DFT results

r²SCAN predicts that Bi1 In16 Sn12 (space group #8) has a distance between the nearest indium and tin atoms of 2.98 Å, a shortest Sn–Sn distance of 2.98 Å, a shortest In–In distance of 3.04 Å and a distance between the nearest tin and bismuth atoms of 3.06 Å.
r²SCAN predicts that Nb3MnRu4 (space group Pmmm) has a distance between the nearest niobium and ruthenium atoms of 2.63 Å and a distance between the nearest manganese and ruthenium atoms of 2.71 Å.
r²SCAN predicts that Cu5 S2 Se2 (space group #8) has a distance between the nearest copper and sulfur atoms of 2.20 Å and a distance between the nearest copper and selenium atoms of 2.38 Å.
r2SCAN+rVV10 gives Cl4 Np1 O1 (space group #87) a distance between the nearest neptunium and oxygen atoms of 2.02 Å and a distance between the nearest neptunium and chlorine atoms of 2.46 Å.
r2SCAN+U predicts that Mn3 O12 P3 Pb1 (space group #74) has a distance between the nearest phosphorus and oxygen atoms of 1.52 Å, a distance between the nearest manganese and oxygen atoms of 1.95 Å and a distance between the nearest lead and oxygen atoms of 2.62 Å.
r²SCAN predicts that Pt1 Sc1 Zn1 Zr1 (space group #47) has a distance between the nearest scandium and zinc atoms of 2.86 Å and a distance between the nearest zirconium and platinum atoms of 2.86 Å.
r²SCAN gives F6 Fr1 Sb1 (space group #148) a distance between the nearest antimony and fluorine atoms of 1.90 Å and a distance between the nearest francium and fluorine atoms of 3.19 Å.
r²SCAN predicts that N1 O2 Sr1 U1 (space group #140) has a distance between the nearest uranium and nitrogen atoms of 2.14 Å, a distance between the nearest uranium and oxygen atoms of 2.22 Å and a distance between the nearest strontium and oxygen atoms of 2.61 Å.
r²SCAN gives Ac1 Ba1 Ce1 N3 (space group #11) a distance between the nearest cerium and nitrogen atoms of 2.29 Å, a distance between the nearest actinium and nitrogen atoms of 2.61 Å and a distance between the nearest barium and nitrogen atoms of 2.92 Å.
r²SCAN predicts that La2Ag5Zn5 (space group Pmmm) has a shortest Zn–Zn distance of 2.69 Å, a distance between the nearest silver and zinc atoms of 2.73 Å and a distance between the nearest lanthanum and silver atoms of 3.11 Å.
r²SCAN gives Li5 O5 Pu1 (space group #12) a distance between the nearest lithium and oxygen atoms of 1.92 Å and a distance between the nearest plutonium and oxygen atoms of 2.07 Å.
r2SCAN+rVV10 predicts that Np3 Pu1 Rb4 Se8 (space group #166) has a distance between the nearest plutonium and selenium atoms of 2.95 Å, a distance between the nearest neptunium and selenium atoms of 2.96 Å and a distance between the nearest rubidium and selenium atoms of 3.43 Å.
r²SCAN predicts that RbC8 (space group Fddd) has a shortest C–C distance of 1.43 Å and a distance between the nearest rubidium and carbon atoms of 3.17 Å.
r2SCAN+rVV10 gives Na1 Pa1 Rb2 Te4 (space group #10) a distance between the nearest protactinium and tellurium atoms of 2.93 Å, a distance between the nearest sodium and tellurium atoms of 3.20 Å and a distance between the nearest rubidium and tellurium atoms of 3.54 Å.
r2SCAN+U+rVV10 gives Cl7 Cs3 V1 (space group #127) a distance between the nearest vanadium and chlorine atoms of 2.31 Å and a distance between the nearest cesium and chlorine atoms of 3.42 Å.
r²SCAN predicts that Au1 Gd1 Ge1 (space group #186) has a distance between the nearest gold and germanium atoms of 2.61 Å and a distance between the nearest gadolinium and germanium atoms of 3.02 Å.
r²SCAN predicts that Br2 F6 Nb1 Tl3 (space group #164) has a distance between the nearest niobium and fluorine atoms of 1.91 Å, a distance between the nearest thallium and fluorine atoms of 3.12 Å and a distance between the nearest thallium and bromine atoms of 3.28 Å.
r2SCAN+rVV10 predicts that C12H8CoN2O6 (space group C2/c) has a distance between the nearest hydrogen and carbon atoms of 1.08 Å, a distance between the nearest carbon and oxygen atoms of 1.25 Å, a distance between the nearest nitrogen and oxygen atoms of 1.32 Å, a shortest C–C distance of 1.37 Å and a distance between the nearest cobalt and oxygen atoms of 2.03 Å.
r2SCAN+rVV10 predicts that C2H6GaI3Se (space group #14) has a distance between the nearest carbon and hydrogen atoms of 1.09 Å, a distance between the nearest carbon and selenium atoms of 1.95 Å, a distance between the nearest gallium and selenium atoms of 2.48 Å and a distance between the nearest gallium and iodine atoms of 2.53 Å.
r²SCAN predicts that Ag1 Au1 H6 K2 (space group #139) has a distance between the nearest gold and hydrogen atoms of 1.66 Å, a distance between the nearest silver and hydrogen atoms of 1.71 Å and a distance between the nearest potassium and hydrogen atoms of 2.89 Å.
r2SCAN+U predicts that Cs4 F12 Mn2 Pd1 (space group #141) has a distance between the nearest manganese and fluorine atoms of 1.83 Å, a distance between the nearest palladium and fluorine atoms of 2.00 Å and a distance between the nearest cesium and fluorine atoms of 3.04 Å.
r2SCAN+rVV10 predicts that Cl5 Cs1 Sr1 Tl2 (space group #71) has a distance between the nearest strontium and chlorine atoms of 2.73 Å, a distance between the nearest thallium and chlorine atoms of 3.02 Å and a distance between the nearest cesium and chlorine atoms of 3.80 Å.
r2SCAN+U gives Mg1 O2 V1 (space group #227) a distance between the nearest magnesium and oxygen atoms of 2.10 Å and a distance between the nearest vanadium and oxygen atoms of 2.17 Å.
r²SCAN predicts that Al1 Au8 In2 (space group #71) has a distance between the nearest gold and aluminum atoms of 2.54 Å, a distance between the nearest gold and indium atoms of 2.81 Å and a shortest Au–Au distance of 2.89 Å.